At the r2SCAN-L level, TaMnCrS₆ [Cm, #8] (remark: doubtful: it includes the strain energy of another functional's geometry) shows an alloy formation enthalpy from the C2/m parent compounds TaMn₂S₆ and TaCr₂S₆ of -33.32 meV/atom.